compound, space group, case, theory, specific surface energy [J/m2]
hexagonal Ni3Fe (0001), "P63/mmc, no. 194", d_slab = 4.0 Å, r²SCAN+rVV10, 2.49